Computed values

formula	space group	functional	remark	energy of mixing from Co5Pd2 and Co5Ag2 in the R-3m structure [meV/atom]
Co₁₀AgPd₃	No. 6	LDA	doubtful: it includes the strain energy of another functional's geometry	2.860